Calculated properties

| Crystal | System | Theory | Remark | Result |
|---|---|---|---|---|
| zinc interstitial close to the amorphous Al2O3/amorphous InGa3Zn2O8 interface | 5.8 Å into the amorphous InGa3Zn2O8 from interface 1, bonded to 3 O at charge +2 | TASK | one site in one model; shallow levels aren't counted | stable charge across the gap of amorphous InGa3Zn2O8 2 e |
| single Ga atom on free-standing monolayer 1H-MoSe2 with a V_MoSe6 vacancy complex (one Mo and its six Se neighbours missing) | - | r²SCAN+rVV10 | not checked against measurements; the empty opening is metastable; the atom falls into the opening, which then holds it; a hop in from further out wasn't calculated; leaving the opening costs more | barrier to pass through the sheet from where it lands 0.00 eV |
| a-InGaZnO (In:Ga:Zn = 3:2:1) | In atom (with a share of the trapped electrons; neighbours O at 2.17, 2.19, 2.19 and 2.36 Å; nearest metal In at 2.88 Å; 2.01 Å from the defect) at an O vacancy holding one H (charge -1; as H on metal; the missing O was bonded to 3 In; nearest metals In at 1.9 Å, In at 2.0 Å, In at 2.4 Å, In at 3.0 Å and Ga at 3.5 Å) | HSE06 ΔSCF on r²SCAN geometries | not checked against measurements; a learned potential made the glass; metals trap two of the electrons, and in HSE06 such forms are almost never as stable as charge +1; without the cell's charged background, about 0.2 eV higher per unit of positive charge | core-level In 3d binding-energy shift (relative to its element's mean in the defect-free film) -0.23 eV |
| wurtzite AlN | complex of a Zr dopant on an Al site and a N vacancy defect, charge -1, spin 1/2, about Cs symmetry, nucleus: Zr with 4 N at 2.12 to 2.86 Å, part of the defect and with the most spin | r²SCAN on HSE06 geometries | hardly checked against measurements for such a metal; much of the isotropic part may be the PAW potential's error; the isotropic part is numerically unsure by about 3 MHz; the orbital term is left out, and may be large; the isotropic part lacks core polarization; in a test radical the isotropic part was over 25% off the all-electron value | isotropic ⁹¹Zr hyperfine coupling a -43.2 MHz |